Simulation summary

F4 O2 Rb2 Te1 (space group C2/m), (110) slab, 5.2 Å thick film
functional: DFT (PBEsol)
electron affinity: 2.30 eV

Cs3 I5 Rb2, (100)-oriented film, ~8 Å thick ({211} of the parent cubic lattice), outermost Cs replaced by K
functional: DFT (PBEsol)
electron affinity: 2.24 eV

S5 Se5 Sn4 Ti1, neutral S on the Se site (site 5 of 5) in a sheet, 30-atom supercell
functional: r2SCAN meta-GGA
remark: doubtful
electron affinity: 5.74 eV

Bi2Se2Te (space group R3m), sheet, 1 layer
functional: rVV10
remark: doubtful
electron affinity: 4.73 eV

Al1 H1 Rb1 Sb1 (space group R3m), (11-20) slab, 8.7 Å thick film
functional: DFT (PBEsol)
electron affinity: 2.59 eV

Fr5HF4 (space group I4/m), (110) surface, 13.7 Å film
functional: DFT (PBEsol)
electron affinity: 0.83 eV

Br1 Mn1 Sb1 Se2 (space group Pnma), (010) slab, 7.9 Å thick film
functional: HSE06 hybrid DFT
remark: not the ground state
electron affinity: 3.84 eV

Ga5 P2 Sb3 (space group Imm2), (100) slab, 8.3 Å thick film
functional: PBEsol+D3(BJ)
electron affinity: 3.90 eV

Cs1 Mg1 Te2 Tl1 (space group C2/m), (010) slab, 4.7 Å thick film
functional: HSEsol
electron affinity: 1.55 eV

F6 Ga1 Li1 Tl2 (space group P-3m1), (11-20) slab, 8.8 Å thick film
functional: HSE06 hybrid DFT
electron affinity: 2.07 eV

Br5 Na2 Tl3, (100)-oriented film, around 13 Å in thickness, indices relative to the ordered structure's axes, outermost Tl exchanged for In
functional: HSE06 hybrid DFT
electron affinity: 2.99 eV

Sc2 Se3 (space group P21/m), (010) slab, 9.5 Å thick film
functional: HSE06 hybrid DFT
electron affinity: 4.02 eV

Cl1 Cr1 S1 (space group P3m1), 2D sheet, 3-layer stack
functional: HLE17
remark: doubtful
electron affinity: 6.73 eV

Ca2 Pb1 (space group Pnma), (100) slab, 14.7 Å thick film
functional: DFT-LDA
electron affinity: 2.57 eV

F1 Nb1 O3 Rb2 (space group I4mm), (100) slab, 8.0 Å thick film
functional: r²SCAN+D3(BJ)
electron affinity: 0.90 eV

Ca1 Co1 H6 Li1, (110)-oriented film, thickness ≈ 9 Å, F substituted for the outermost H
functional: HSE06 hybrid DFT
electron affinity: 2.68 eV

S1 Se1 W1 (space group Pnnm), 2D sheet, 1 ML
functional: r²SCAN+D3(BJ)
electron affinity: 3.72 eV

Ca2 O8 Sn1 Ti2 (space group C2/m), (110) slab, 5.3 Å thick film
functional: r2SCAN meta-GGA
electron affinity: 3.43 eV

O3 Si1 Zn1 (space group Pnc2), (010) slab, 3.6 Å thick film
functional: HISS
electron affinity: 2.84 eV

Ga3 In2 P1 Sb4 (space group R3m), (11-20) slab, 4.3 Å thick film
functional: HSE12s+SOC
electron affinity: 3.68 eV

Al2 Mo1 O6 (space group P42/mnm), (100) slab, 4.5 Å thick film
functional: HSE06 hybrid DFT
electron affinity: 5.33 eV

Al3 As5 B1 Ga1 (space group Imm2), (100) slab, 3.9 Å thick film
functional: DFT (PBEsol)
electron affinity: 3.96 eV

Ga2GeSe (space group I-42d), (110) surface, 4.0 Å film
functional: r2SCAN meta-GGA
electron affinity: 3.71 eV

Br2 F1 Y1, Te substituting for Br in a sheet, 1 of 18 replaced
functional: DFT-LDA
electron affinity: 6.05 eV

BaGeO3 (space group P212121), (100) surface, 6.8 Å film
functional: r2SCAN meta-GGA
electron affinity: 1.38 eV

Hf1 Se6 Sn1 Zr1 (space group R3), 2D sheet, 2-layer stack
functional: HSE06+D3
electron affinity: 5.57 eV

Hf1 S2 (space group R-3m), 2D sheet, 1 ML
functional: optB88-vdW
electron affinity: 5.35 eV

Br5 Cs1 Rb4 (space group I4/mmm), (100) slab, 9.8 Å thick film
functional: r2SCAN meta-GGA
electron affinity: 1.20 eV

zinc-blende CdSe (space group F-43m), (110) surface, 6.5 Å film
functional: r²SCAN+rVV10
electron affinity: 4.06 eV
lab value: CdSe (P63mc): electron affinity = 4.95 eV (approximate value)

Cd2 Hg1 S1 Se2 (space group Cmc21), (100) slab, 12.8 Å thick film
functional: r2SCAN meta-GGA
electron affinity: 4.53 eV

Mg1 O3 Sn2 (space group Pmmn), 2D sheet, 2-layer stack
functional: rVV10
electron affinity: 2.89 eV

CuBiS2 (space group R-3m), (11-20) surface, 4.2 Å film
functional: HSE06 hybrid DFT
electron affinity: 2.90 eV